As2Se3 (arsenic(III) selenide), neutral vacant Se site (Va_Se) (site 1 of 2) in a sheet, 30-atom cell, As-rich by DFT (PBE) (remark: doubtful: it includes the strain energy of another functional's geometry) -> E_form 0.36 eV
ordered W0.5Mo0.5Si2 (Cmmm, no. 65), neutral vacant Si site (Va_Si) (next to 3 Mo, 5 Si and 2 W), 48-atom cell, from the pure elements by DFT-LDA -> E_form 2.92 eV
RuPtO4 (Cmmm, no. 65), neutral vacant Pt site (Va_Pt), 24-atom cell, from the pure elements by MACE-MPA-0 (machine-learned potential) -> E_form 2.34 eV
PtPdSi (I-4m2, no. 119), neutral vacant Si site (Va_Si), 24-atom cell, from the pure elements by DFT (PBE) (remark: doubtful: it includes the strain energy of another functional's geometry) -> E_form 1.50 eV
PdS2 (palladium disulfide), neutral vacant S site (Va_S) in a sheet, 24-atom cell, S-rich by MACE-MPA-0 (machine-learned potential) -> E_form 2.03 eV
SrS2 (I4/mcm), neutral S interstitial, 24-atom cell, S-rich by revTPSS (remark: doubtful: it includes the strain energy of another functional's geometry) -> E_form 1.61 eV
In4Te2SeS (P3m1, no. 156), neutral In-on-Se antisite defect (In_Se), 32-atom cell, from the pure elements by DFT-LDA (remark: doubtful: it includes the strain energy of another functional's geometry) -> E_form 2.43 eV
Al10Sb5PAs4 (P1, no. 1), neutral vacant Al site (Va_Al) (site 4 of 10), 40-atom cell, from the pure elements by DFT (PBEsol) (remark: doubtful) -> E_form 2.89 eV
TiSSe (P-3m1, no. 164), neutral Se-on-S antisite defect (Se_S), 24-atom cell, from the pure elements by DFT-LDA (remark: doubtful: it includes the strain energy of another functional's geometry) -> E_form 0.56 eV
GeSb2Se2Te2 (R3m, no. 160), neutral Te self-interstitial (Te_i), 28-atom cell, from the pure elements by DFT-LDA (remark: doubtful: it includes the strain energy of another functional's geometry) -> E_form 1.14 eV
GaAl5AsP5 (Pmm2, no. 25), neutral P-on-Al antisite defect (P_Al) (next to 1 As and 3 P), 24-atom cell, from the pure elements by SevenNet-l3i5 (machine-learned potential) -> E_form 2.24 eV
NbTiS4 (P-6m2), neutral S vacancy (next to 3 Ti), 24-atom cell, from the pure elements by r2SCAN+D3(BJ) (remark: doubtful: the cells may differ in a second way, such as a distortion that only some of them made, so their differences needn't come from the stated change) -> E_form 1.32 eV
NaNCO (R3m), neutral Na vacancy, 32-atom cell, from the pure elements by PBEsol+D3(BJ) (remark: doubtful: it includes the strain energy of another functional's geometry) -> E_form 5.13 eV
ordered Ta0.25Nb0.75N (Cm, no. 8), neutral vacant Nb site (Va_Nb) (site 2 of 3), 24-atom cell, from the pure elements by DFT-LDA (remark: doubtful: it includes the strain energy of another functional's geometry) -> E_form 4.09 eV
ordered Ge0.25Si0.75 (P-4m2, no. 115), neutral Ge-on-Si antisite defect (Ge_Si) (next to 4 Si), 32-atom cell, Ge-rich by MACE-MPA-0 (machine-learned potential) -> E_form 0.06 eV
ordered SnS0.25Se1.75 (Pm, no. 6), neutral S-on-Se antisite defect (S_Se) (site 2 of 7), 24-atom cell, from the pure elements by DFT-LDA -> E_form -0.24 eV
InGaO3 (R-3, no. 148), neutral In self-interstitial (In_i), 40-atom cell, from the pure elements by r2SCAN meta-GGA -> E_form 6.71 eV
ordered RuGe0.5Si0.5 (P21, no. 4), neutral vacant Si site (Va_Si), 32-atom cell, from the pure elements by SevenNet-l3i5+D3(BJ) (machine-learned potential) -> E_form 2.78 eV
diamond cubic Si (Fd-3m), neutral Si interstitial, 54-atom cell, from the pure elements by DFT (PBEsol) (remark: doubtful: it includes the strain energy of another functional's geometry) -> E_form 3.03 eV
marcasite iron disulphide (Pnnm, no. 58), neutral H interstitial defect (H_i), 24-atom cell, S-rich by r2SCAN+rVV10 (remark: doubtful: it includes the strain energy of another functional's geometry) -> E_form 2.15 eV
HfMoN2 (P-6m2, no. 187), neutral vacant Mo site (Va_Mo), 36-atom cell, from the pure elements by SevenNet-l3i5 (machine-learned potential) -> E_form 1.56 eV
defect chalcopyrite cadmium gallium telluride, neutral Te-on-Ga antisite defect (Te_Ga) (site 2 of 2), 35-atom cell, from the pure elements by DFT (PBE) -> E_form 2.34 eV
sudburyite (palladium antimonide), neutral vacant Pd site (Va_Pd), 32-atom cell, Sb-rich by r2SCAN meta-GGA (remark: doubtful: it includes the strain energy of another functional's geometry) -> E_form 0.06 eV
WSeTe (P63mc, no. 186), neutral vacant Se site (Va_Se), 24-atom cell, from the pure elements by PET-OMat-S (machine-learned potential) (remark: doubtful: it includes the strain energy of another functional's geometry) -> E_form 3.37 eV